Mo(110) surface with a 1/2 ML (2×1) oxygen overlayer in threefold sites, Cl atom (bonded to W; Cl-W 2.29 Å) of intact adsorbed WCl5, 0.89 nm⁻² coverage
functional: PBEsol ΔSCF on r2SCAN+rVV10 geometries
remark: its lab check passed, but had no case like this; partly dissociated, with a bond stretched by over 18%; at best metastable, as a reacted form is lower
E_B(Cl 2p3/2) (E_F = 0, calibrated to one experimental line): 198.06 eV

bare zinc-blende ZnS(110), Cl atom (bonded to 3 Zn of the surface) of reacted SiCl4 (split into Cl3Si (on S and Zn) and Cl (on Zn)), coverage 0.82 per nm²
functional: PBEsol ΔSCF on r2SCAN+rVV10 geometries
remark: its lab check passed, but had no case like this; other products may be lower
Cl 2p3/2 BE (vs. E_vac of the adsorbate-free surface, one-point calibration to experiment): 204.65 eV

chlorinated monoclinic HfO₂(1̄11) bearing Cl at 2.3 terminal and 6.9 bridging sites per nm², surface Cl atom (bonded to H and Hf; donating an H bond to Cl; 0.9 Å above the adsorbate-free surface's top heavy atom) beside reacted HF (split into F (on Hf) and H (on Cl)), 0.76 nm⁻² coverage
functional: PBEsol ΔSCF on r2SCAN+rVV10 geometries
remark: its lab check passed, but had no case like this; other products may be lower
Cl 2p3/2 BE (vs. E_vac of the adsorbate-free surface, one-point calibration to experiment): 205.60 eV

H-covered Ru(0001) (θ = 1 ML, fcc sites), Cl atom (bonded to In; one of 3 alike) of intact adsorbed InCl3, 0.99 nm⁻² coverage
functional: RPBE ΔSCF on r2SCAN+rVV10 geometries
remark: its lab check passed, but had no case like this
E_B(Cl 2p3/2) (E_F = 0, calibrated to one experimental line): 197.44 eV

O-covered Ir(111) (0.25 ML, fcc sites, 2×2), Cl atom (bonded to P; one of 3 alike) of intact adsorbed PCl3, 0.98 nm⁻² coverage
functional: PBEsol ΔSCF on r2SCAN+rVV10 geometries
remark: its lab check passed, but had no case like this; at best metastable, as a reacted form is lower
E_B(Cl 2p3/2) (E_F = 0, calibrated to one experimental line): 199.09 eV

bare Si(111) reconstructed 2×2 with adatoms and rest atoms, Cl atom (bonded to Si of the surface) of reacted SiH2Cl2 (split into ClH2Si (on Si) and Cl (on Si)), 0.65 nm⁻² coverage
functional: PBEsol ΔSCF on r2SCAN+rVV10 geometries
remark: its lab check passed, but had no case like this; the real surface's full reconstruction is left out; other products may be lower
Cl 2p3/2 BE (vs. E_vac of the adsorbate-free surface, one-point calibration to experiment): 203.75 eV

bare TiN(100), Cl atom (in BCl2; bonded to B, and to Ti of the surface; one of 2 alike) of the adsorbed product of the step BCl3 → BCl2* + Cl*, coverage 0.86 per nm²
functional: PBEsol ΔSCF on r2SCAN+rVV10 geometries
remark: its lab check passed, but had no case like this; the product may have lower forms
E_B(Cl 2p3/2) (E_F = 0, calibrated to one experimental line): 199.70 eV

hydroxylated wurtzite ZnO(10-10), with 3.0 terminal OH, 3.0 bridging OH and 3.0 H2O per nm², Cl atom (in Cl3Si; bonded to Si; one of 3 alike) of the adsorbed product of the step O-H* + SiCl4 → O-SiCl3* + HCl, coverage 0.75 per nm²
functional: r2SCAN ΔSCF on r2SCAN+rVV10 geometries
remark: its lab check passed, but had no case like this; the product may have lower forms
Cl 2p3/2 BE (vs. E_vac of the adsorbate-free surface, one-point calibration to experiment): 204.82 eV

clean (111) surface of aluminum, Cl atom (bonded to 2 Al of the surface; one of 2 alike) of the adsorbed product of the step WCl4* → WCl3* + Cl* (earlier: WCl5 dissociates at its bond to Cl), 0.91 nm⁻² coverage
functional: r2SCAN ΔSCF on r2SCAN+rVV10 geometries
remark: its lab check passed, but had no case like this; the product may have lower forms
E_B(Cl 2p3/2) (E_F = 0, calibrated to one experimental line): 199.10 eV

bare β-Ga2O3(010), Cl atom (in BCl2; bonded to B, and to Ga of the surface) of reacted BCl3 (split into BCl2 (on Ga and O) and Cl (on Ga)), coverage 0.73 per nm²
functional: HSE06 ΔSCF on r2SCAN+rVV10 geometries
remark: its lab check passed, but had no case like this; the surface is metastable, as it has a lower form; other products may be lower
Cl 2p3/2 BE (vs. E_vac of the adsorbate-free surface, one-point calibration to experiment): 205.80 eV

distorted cubic TaN(100) without adsorbates, Cl atom (bonded to Ti, and to Ta of the surface; one of 4 alike) of intact adsorbed TiCl4, 0.65 nm⁻² coverage
functional: RPBE ΔSCF on r2SCAN+rVV10 geometries
remark: its lab check passed, but had no case like this; the thin slab distorts; the surface is metastable, as it has a lower form; the slab is probably too thin, so it may be 0.4 eV off
E_B(Cl 2p3/2) (E_F = 0, calibrated to one experimental line): 199.42 eV

AlN(0001) slab with a mixed top termination of 75% Al–OH and 25% Al–H₂O, Cl atom (bonded to Si; accepting 2 H bonds from O; one of 2 alike) of intact adsorbed SiCl4, 1.00 nm⁻² coverage
functional: r2SCAN ΔSCF on r2SCAN+rVV10 geometries
remark: its lab check passed, but had no case like this; the slab has an unscreened polarization field; the surface is metastable, as it has a lower form; partly dissociated, with a bond stretched by over 18%; the slab's own field lowers the top's lines by roughly 0.55 eV against the substrate's; a bond of the surface opens
Cl 2p3/2 BE (vs. E_vac of the adsorbate-free surface, one-point calibration to experiment): 203.32 eV

bare 4H-polytype SiC(112̄0), Cl atom (bonded to Si, and to Si of the surface) of intact adsorbed SiMe3Cl, 0.93 nm⁻² coverage
functional: HSE06 ΔSCF on r2SCAN+rVV10 geometries
remark: its lab check passed, but had no case like this; at best metastable, as a reacted form is lower
Cl 2p3/2 BE (vs. E_vac of the adsorbate-free surface, one-point calibration to experiment): 205.77 eV

bare Co(0001), Cl atom (bonded to 3 Co of the surface; one of 3 alike) of the adsorbed product of the step MoCl3* → MoCl2* + Cl* (earlier: MoCl5 dissociates at its bond to Cl, then the fragment gives Cl to the face), coverage 1.19 per nm²
functional: r2SCAN ΔSCF on r2SCAN+rVV10 geometries
remark: its lab check passed, but had no case like this; the product may have lower forms
E_B(Cl 2p3/2) (E_F = 0, calibrated to one experimental line): 198.59 eV

bare In₀.₅Ga₀.₅As(110) surface, Cl atom (bonded to Hf, and to In of the surface) of intact adsorbed HfCl4, 0.69 nm⁻² coverage
functional: HSE06 ΔSCF on r2SCAN+rVV10 geometries
remark: its lab check passed, but had no case like this; the alloy is an ordered stand-in
Cl 2p3/2 BE (vs. E_vac of the adsorbate-free surface, one-point calibration to experiment): 204.26 eV

clean (111) surface of platinum, Cl atom (in Cl3Si; bonded to Si; one of 3 alike) of the adsorbed product of the step SiCl4 → SiCl3* + Cl*, 0.94 nm⁻² coverage
functional: r2SCAN ΔSCF on r2SCAN+rVV10 geometries
remark: its lab check passed, but had no case like this; the program warned about the relaxation's electronic state; the product may have lower forms
E_B(Cl 2p3/2) (E_F = 0, calibrated to one experimental line): 198.68 eV